Simulation summary

When Ag on the Si site in 4H-carborundum (4H phase, h site of the Si sublattice, -1 charge state, spin moment 2 μB) is calculated with DFT (PBEsol) (remark: rough, as its electronic state depends on the k-points; the force constants are rough; sensitive to a small gap between the defect's levels), the stretching force constant between silver and each of its 2 nearest carbon atoms is 7.4 eV/Å² and the Ag–C stretching force constant for the 3rd to 4th nearest C atoms is 6.9 eV/Å².